## low-density amorphous InGaZnO<sub>4</sub> (5.53 g/cm³), O atom (bonded to 3 In; 3.19 Å from the defect) at an O vacancy holding two H (charge 0; as two H on metals; the missing O was bonded to 2 In and 2 Zn; nearest metals In at 2.0 Å, Zn at 2.2 Å, In at 2.3 Å, Zn at 2.5 Å and Zn at 3.5 Å)
DFT-r2SCAN results
remark: not checked against measurements; a learned potential made the glass; with the core hole its sign may differ
initial-state O 1s binding energy relative to the average for oxygen in the defect-free film: -0.57 eV
ΔE<sub>B</sub>(O 1s, initial state) with respect to the same site in the defect-free cell: 0.04 eV